Calculated properties

Within MACE-MPA-0 (machine-learned potential), BaCa2Pb (Cmcm) (remark: doubtful: it relaxed to a cell whose proportions differ from the given one's by over 8%; without LO-TO splitting) is found to have a highest-frequency Γ mode without LO–TO splitting of 151 1/cm. hexagonal Ni3Pt (P6_3/mmc) (in the Ni3Fe lattice) was studied in DFT (PBEsol), where its D(E) averaged from about 0.2 eV below to about 0.2 eV above E_F equals 1.677 states/eV per atom, its spin polarization around the Fermi energy equals -64.05 %, its maximum local spin moment equals 0.627 Bohr magnetons and its orbital magnetic moment of the most magnetic element equals 0.015 Bohr magnetons. tetragonal TiMnIrNi (P4_2/mmc) was studied in DFT (r2SCAN), where its D(E) averaged from about 0.2 eV below to about 0.2 eV above E_F equals 0.480 states/eV per atom, its spin polarization around the Fermi energy equals -79.08 %, its G_Hill equals 87.12 GPa, its Hill Young's modulus E_H equals 227.8 GPa, its stiffness matrix element C11 equals 274.4 GPa and its stiffness matrix element C12 equals 129.3 GPa. monoclinic Ti3Pt2NiSi3 (Cm) was studied in SevenNet-l3i5 (machine-learned potential), where its G_Hill equals 47.03 GPa, its Hill Young's modulus E_H equals 128.9 GPa, its highest phonon frequency at q = 0 for the cell used in the calculation equals 340.9 1/cm, its energy difference ΔE with respect to the Imm2 ordered configuration equals 7.161 meV atom⁻¹, its ν_VRH equals 0.370 and its polycrystalline longitudinal sound velocity equals 5.425 km/s. Within AM05, rhombohedral ZrTiPd2Si2 (R3m) (under biaxial strain of +0.8% in the (11-20) plane) (remark: doubtful) is found to have a m_e* of 0.94 m0. monoclinic Sc4PbAsTe2 (P2/m) was studied in vdW-DF-cx, where its volume equals 23.8 Å^3/atom. Zr2Ti5C3N4 (R3m) was studied in DFT (r2SCAN), where its enthalpy of formation equals -1.54 eV atom⁻¹. tetragonal Ba2TiSnS6 (P4mm) (under biaxial strain of -1.6% in the (001) plane) was studied in DFT (LDA) (remark: doubtful: it relaxed to a cell whose proportions differ from the given one's by over 8%), where its D(E) averaged from about 0.2 eV below to about 0.2 eV above E_F equals 0.280 states/eV per atom, its strain energy equals 2.645 meV atom⁻¹ and its average in-plane stress (tensile positive) equals -0.925 GPa. Within DFT (PBEsol), Sn7S2Se2Te3 (C2/m) (+1.5% uniaxial strain along [100]) is found to have a volume of 27.8 Å^3/atom. Within DFT (r2SCAN), triclinic GaSe2 (P1) (+2.4% [100] uniaxial strain, lateral dimensions fixed) is found to have a m_e* of 0.25 m0. Within DFT (r2SCAN), orthorhombic Hf3Pt5 (Pbam) (in the Hf3Rh5 lattice) is found to have an average nearest-neighbor distance ⟨d_NN⟩ of 2.694 Å and a mean radius of the first coordination shell around the platinum site of 2.865 Å. monoclinic CsPbH (P2_1/m) (in the CsSnH lattice) was studied in HSE03, where its calculated E_g equals 0.77 eV. monoclinic Ti2Al2C3 (C2/m) (+6.75% shear deformation between [001] and [010]) was studied in DFT (r2SCAN), where its average nearest-neighbor distance ⟨d_NN⟩ equals 2.035 Å, its d_min(Ti–first shell) equals 2.069 Å and its longest center-to-vertex distance in the Ti coordination polyhedron equals 2.266 Å. Within GW (G0W0@r2SCAN), Mg3STe2 (Imm2) is found to have a calculated minimum direct band gap of 3.723 eV. trigonal MgBeCd2Te4 (P3m1) was studied in PBEsol+D3(BJ), where its m_e* equals 0.11 m0. Within rev-vdW-DF2, monoclinic Zr2SOH2Br2 (Pm) is found to have a calculated E_g of 2.27 eV.